| Crystal | Space group | Case | Method | Result |
|---|---|---|---|---|
| VTiSi4 | F222 | - | PET-OMat-S (machine-learned potential) | lowest zone-center optical phonon frequency (negative if imaginary) 190.8 cm^-1 |
| Ge2MoSi2W | P4mm, tetragonal | - | DFT-r2SCAN | in-plane ρ0 × λ (⊥ c) 63.45 10⁻¹⁶ Ω m²; c-axis resistivity–mean free path product 53.19 10⁻¹⁶ Ω m²; Poisson's ratio (Hill) 0.162; longitudinal wave velocity of the polycrystalline aggregate 6.847 km/s; transverse elastic wave velocity in the polycrystal 4.350 km/s; θD^el 588.0 K |
| MgCNi3 | Pm-3m | -3% biaxial strain in the (001) plane | MACE-MPA-0 (machine-learned potential) | elastic strain energy 23.16 meV atom⁻¹; mean biaxial stress (tension positive) -11.63 GPa |
| Au | Fm-3m | at 1.5 GPa | PBE+SOC | DOS within ~0.2 eV of EF 0.293 states/eV per atom; mean Fermi velocity ⟨vF⟩ 13.06 10⁵ m/s |